Simulation summary

crystal; symmetry; case; theory; remark; result
one cobalt adatom on a 1×1 commensurate tungsten overlayer two atomic layers thick on Mo(110); -; -; DFT-PBEsol; "not checked against measurements; functionals disagree on its spin; the added element's arrangement is assumed"; E_a for hopping along the fast-diffusion direction 0.644 eV
GaN; P6_3mc; beryllium on the gallium sublattice at a threading edge dislocation with b = 1/3⟨11-20⟩, Burgers vector 1/3⟨11-20⟩, line along [0001], glide plane (1-100), core structure: 8 ring, one defect per 10.4 Å of line; DFT-r2SCAN; this method missed its lab check in Si; "binding energy to the dislocation (positive = attractive) at a Fermi level 0.5 eV above the VBM 2.07 eV; binding energy to the dislocation (positive = attractive) at a Fermi level 2.03 eV above the VBM 1.75 eV"
hydroxylated α-cristobalite SiO2(101) with 4.9 single silanols per nm²; -; "reaction O-Ni(acac)* + H2O + H2O → O-Ni(OH)* + Hacac + H2O (co-reactant's ligand exchange; following O-H* + Ni(acac)2 → O-Ni(acac)* + Hacac; the grafted Ni is bonded to one O and one OH of the surface), periodic surface cell, 1.63 nm²"; HSE06-D3(BJ)//r²SCAN+rVV10; not checked against measurements; "coadsorption energy of the two molecules prior to reaction (negative when bound) -1.46 eV; reaction energy with both reactants and products at infinite separation 1.17 eV; reaction energy to the adsorbed product state, referenced to the separated reactants, before desorption -0.68 eV; energy required to desorb both gaseous products 1.86 eV"
cyclo[C(CHC)CCCHCH] adsorbed on the Ru(10-15) surface bearing 8.9 O per nm²; -; cell cross-section 1.35 nm^2; rev-vdW-DF2; "this method missed its lab check on clean surfaces; the layer rearranges into a higher form than its reference, and a lower one may exist; the search may have missed a lower arrangement of the layer"; "formation energy relative to CH4(g) and H2(g) 8.38 eV; weakening of adsorption relative to the clean surface (positive if weaker) 1.82 eV"
GaSb; F-43m; tensile loading in the [110] direction, uniaxial stress state; DFT-r2SCAN; -; "transverse strain ε_[001] under an applied tensile strain of 15% -7.1 %; transverse strain ε_[001] under an applied tensile strain of 17.5% -8.5 %; transverse strain ε_[001] under an applied tensile strain of 20% -10.3 %; transverse strain ε_[001] under an applied tensile strain of 20.6% -11.0 %; transverse strain ε_[001] under an applied tensile strain of 21.2% -11.6 %; transverse strain ε_[001] under an applied tensile strain of 22.5% -12.9 %"
Mg3CdTe4; P-43m; point defect As_Te, atomically ordered alloy; DFT-HSE06; -; "d_min(As–Mg), q = +1 2.56 Å; As off-site displacement, q = +1 0.89 Å"
clean silver (111) surface; -; ordered monolayer of the carboxylic acid C12H22O2 (R-COOH → RCOO* + ½ H2, R = undec-10-enyl), 3.97 molecules/nm², 2 per cell; rev-vdW-DF2; not checked against measurements; "ΔE_rxn per molecule (vs uncoated surface + gas, negative if favourable) -1.06 eV; reaction energy per unit area relative to the uncoated surface and gas-phase molecules (negative = favorable) -4.2 eV/nm²; surface work function prior to functionalisation 4.80 eV"
elementary step CNH2* + * → CNH* + H* on Ni2Al3(10-11) with Al termination; -; -; r²SCAN+rVV10//rev-vdW-DF2; not checked against measurements; ΔE of reaction with adsorbates at infinite separation 0.00 eV
TiAlN2; I41/amd; Ar migration by the interstitial mechanism, at rest Ar takes a site of N and pushes that atom out; DFT-r2SCAN; "not checked against measurements; the small cell strains the interstitial, raising its energy; the small cell strains the saddle, raising its energy"; "migration energy for three-dimensional diffusion excluding zero-point energy 2.51 eV; zero-point-corrected energy barrier to three-dimensional migration 2.50 eV"
single Ni_ad on Si(111) with all top-layer Si atoms singly F-terminated; -; -; r²SCAN+rVV10; "the saddle lies beneath the surface; an idealized termination"; "closest Si separation at the diffusion saddle point (lowest-barrier hop) 2.27 Å; h_TS of the easiest hop (zero at the clean surface's outermost atom) -4.01 Å; Bader charge at the transition state of the lowest-barrier hop -0.11 e; abs(m_s) of the adatom from Hirshfeld partitioning, saddle point of the lowest-barrier hop 0.00 μ_B"
amorphous Ga-Zn-O with Ga:Zn = 1:1; -; "O atom (bonded to 4 Zn; 3.72 Å from the defect) at interstitial H (charge +1; as a hydroxyl; nearest metals Zn at 2.4 Å, Zn at 2.5 Å, Zn at 2.5 Å, Ga at 3.0 Å and Zn at 3.0 Å)"; DFT-r2SCAN; "not checked against measurements; a learned potential made the glass; without the cell's charged background, about 0.2 eV higher per unit of positive charge; with the core hole its sign may differ"; "initial-state O 1s binding energy relative to the average for oxygen in the defect-free film -0.05 eV; initial-state O 1s core-level binding energy shift relative to the same atom in the defect-free structure 0.27 eV"
zinc-blende SiGe; F-43m; B_Ge-P_Si, an ordered alloy, charge 0, C3v symmetry, local vibrational mode: the 5th highest of 5, in a phonon gap; DFT-r2SCAN; -; "fraction of the mode's kinetic energy localized on the defect's P atom 0.38; fraction of the mode's kinetic energy localized on the defect's B atom 0.11; kinetic energy fraction of the mode localised on the largest contributor of the 3 Ge neighbours at 2.45 Å from the defect P 0.05; 2nd highest kinetic energy distribution (KED) fraction among the 3 germanium atoms 2.45 Å from the defect's phosphorus 0.05; 3rd largest fractional contribution to the mode kinetic energy among the 3 Ge neighbors 2.45 Å away from the P of the defect 0.05; kinetic energy fraction of the mode localised on the largest contributor of the 3 Si neighbours at 2.12 Å from the defect B 0.04"